Calculations on gold at an interstitial site in ferroelectric lithium metatantalate with DD-RSH-CAM (remark: a lower state may be missing; spin-orbit coupling matters here, and is left out; less sure for a partly filled d or f shell; a charge may not be stable; the guest may have taken a host atom's site; this method missed its lab check) yield a (4+/3+) transition level above the valence band of 2.55 eV and a (4+/3+) transition level below the conduction band of 3.99 eV.
With RPBE on r²SCAN geometries, we obtain for the gallium recoil atom in InGaAs2 (CuAu-ordered zinc-blende lattice, recoiling atom coordinated by 4 As, 144-atom supercell at 0 K, launched along [0.32 -1 -0.62] (23° from the nearest bonded neighbour), 1.0 Å impact parameter on the As atom 2.3 Å ahead, one trajectory, recoil energy 24.8 eV) (remark: not checked against measurements) a total formation energy of the relaxed residual defects of 5.01 eV.
With harmonic transition-state theory on RPBE//rev-vdW-DF2, we obtain for the reaction Ni(iPr-dad)* → Ni* + iPr-dad* on Al-terminated Ni2Al3(10-11) (iPr-dad: 1,4-diisopropyl-1,4-diazabutadiene) (remark: the surface itself rearranges; the barrier may be far too high, as the top wasn't joined to the reactant; no saddle, as the path falls straight to the products) a log10 of the backward rate constant in site⁻¹ s⁻¹ at 300 °C and unit coverages of 7.6.
Calculations on CO2* → CO* + O* on Ir(211) at a CO precoverage of 7.3 nm⁻² (slab cell with a surface area of 1.09 nm²) with rev-vdW-DF2 (remark: this method missed its lab check on clean surfaces' barriers; the layer has a lower arrangement that the search missed; the barrier may be too high, as the path starts above the reactants' lowest state; counts from the reactant's rearranged layer) yield an energy of the activated complex relative to the reactant in the gas phase of 0.54 eV and a ΔETS relative to the clean surface (gas-phase reference for both) of 0.76 eV.
With DD-RSH-CAM, we obtain for a bismuth substitutional on yttrium in rhombohedral yttrium oxide fluoride (R-3m) (remark: a charge may not be stable) an emission FWHM at 300 K for electron capture in charge state +1 of 0.74 eV.
Calculations on the band of the Hf-O stretch of OH bonded to Hf (mixed with the Hf-O stretch of O bonded to Hf and Si; the lower in wavenumber of 2 such; one mode per cell) at the reacting site after the step Hf-O-H* + SiH(NMe2)3 → Hf-O-SiH(NMe2)2* + HNMe2 (earlier: HfCl4 binds at O-H and loses Cl as HCl, then H2O replaces the grafted group's Cl with OH, releasing HCl (three times)) on OH-terminated α-cristobalite SiO2(101) with 4.9 single Si-OH groups per nm² (1.6 nm² per periodic cell) with r²SCAN+rVV10 (remark: the product may have lower forms) yield an average bond length for the stretching mode of 2.049 Å and a Cartesian harmonic force constant k coupling the two atoms along their bond of 11.9 eV/Å².
With HSE06 on r²SCAN geometries, we obtain for an O atom (bonded to 1 In and 2 Ga; 1.82 Å from the defect) at interstitial H (charge -1; as a hydroxyl; nearest metals Ga at 2.4 Å, Ga at 2.6 Å, In at 2.6 Å, Ga at 2.7 Å and In at 3.0 Å) in amorphous indium gallium oxide with an atomic In:Ga ratio of 1:2 (remark: such values missed their lab check; a learned potential made the glass; metals trap two of the electrons, and in HSE06 such forms are almost never as stable as charge +1) a C_Q (e²qQ/h) of ¹⁷O of 3.34 MHz.
With r²SCAN with half a core hole, we obtain for an O atom (neighbours Ga at 1.82 Å (which has 4 O), Ga at 1.83 Å (4 O), Zn at 2.02 Å (4 O); 2.28 Å from the defect) at an O vacancy (charge +2; the missing O was bonded to 3 Ga; nearest metals Ga at 2.3 Å, Ga at 2.4 Å, Ga at 2.7 Å, Zn at 2.9 Å and Ga at 3.1 Å) in amorphous gallium zinc oxide with an atomic Ga:Zn ratio of 2:1 (broadened by 1 eV, energy scale aligned to the experimental peak of ZnO) (remark: such values missed their lab check; a learned potential made the glass; includes a lasting rearrangement of the glass) a photon energy at which the O K-edge absorption cross section first reaches 0.25 Mb of 532.78 eV, an E_centroid (O K-edge XAS, 528–548 eV) of 539.28 eV, an energy of the 1st of 2 peaks in the oxygen K-edge X-ray absorption spectrum of 535.9 eV and an energy of the 2nd of 2 peaks in the O K-edge XANES of 546.1 eV.
Calculations on an O atom (bonded to 2 Ga and 1 Zn; 3.28 Å from the defect) at an O vacancy with one H 2.6 Å away (charge -1; as H on metal; the missing O was bonded to 1 Ga and 3 Zn; the metals nearest to the vacant site are Ga at 1.5 Å, Zn at 1.7 Å, Zn at 1.8 Å, Zn at 3.0 Å and Ga at 3.3 Å) in amorphous In-Ga-Zn oxide (In:Ga:Zn = 1:3:2) with r2SCAN meta-GGA (remark: such values missed their lab check; a learned potential made the glass; metals trap two of the electrons, and in HSE06 such forms are almost never as stable as charge +1) yield a C_Q (e²qQ/h) of ¹⁷O of 5.84 MHz and an EFG asymmetry parameter η of 0.51.
Calculations on a recoiling C atom in SiC (F-43m) (bonded to 4 Si, 184-atom cell at 0 K, kicked about 3° off [110], 33° from pointing at a bonded neighbour, on a line that passes 0.2 Å from the C atom 3.1 Å ahead, one trajectory after a recoil of 24.8 eV) with r²SCAN molecular dynamics (remark: may depend on what counts as a vacant site) yield a final N_vac(C) of 0.00 and a final N_vac(Si) of 0.00.
Calculations on vacancy-assisted silver migration in RhAl (rhodium aluminide) (Pm-3m) (substitutional on the Al site, paired with V_Al) with PBEsol on r²SCAN geometries (remark: the same calculation in r2SCAN missed its lab check) yield an extrinsic diffusion activation energy (fixed vacancy concentration) of 2.73 eV.
Calculations on the initially clean α-Al2O3(1-102) surface with 6.6 O atoms per nm² each replaced by 2 Br (1.22 nm² slab cell) with r²SCAN+rVV10 (remark: a rebuilt layer, which a real surface needn't reach) yield a ΔE_vac vs. the unmodified surface (referenced to the potential deep in the slab) of 1.83 eV.
Calculations on the reaction CH3* + H* → CH4(g) (recombinative desorption) at the two atoms of the upper terrace's last dimer (Si-CH3 and Si-H) on otherwise clean Si(001)-2×1 with rebonded SB steps (4.73 nm² cell) with r²SCAN+rVV10 (remark: this method missed its lab check on barriers; the steps were kept buckled, though a level form with spins is lower in some methods) yield an energy barrier of 2.83 eV and a reverse activation energy from the adsorbed products of 1.14 eV.
With r²SCAN on HSE06 geometries, we obtain for a magnesium substitutional on aluminum adjacent to a zirconium substitutional on aluminum in AlN (aluminium nitride) (-1 charge state, S = 1/2, symmetry close to Cs) a total aluminum spin population of 0.15 electrons, a total magnesium spin population of 0.02 electrons, a total nitrogen spin population of 0.23 electrons and a total zirconium spin population of 0.61 electrons.
With RPBE//rev-vdW-DF2, we obtain for CH3OH adsorbed on Rh(211) precovered with 1.7 acac per nm² (1.78 nm² cell, acac: acetylacetonate) (remark: the same calculation in rev-vdW-DF2 missed its lab check on clean surfaces) an energy of adsorption (negative = exothermic) of -0.36 eV.
With rev-vdW-DF2, we obtain for the reaction Zr(CH3)2Cp2* → Zr(CH2)(CH3)Cp2* + H* on Al-terminated D023-ZrAl3(110) (remark: the barrier may be too low, as DFT didn't follow the whole path) a carbon-hydrogen distance in the activated complex (bond being broken) of 1.51 Å, an imaginary frequency of the transition state (magnitude, rigid slab) of 1136 cm⁻¹, a q_Bader(ads) at the TS of -0.98 e and a ΔZPE‡ (forward) of -0.15 eV.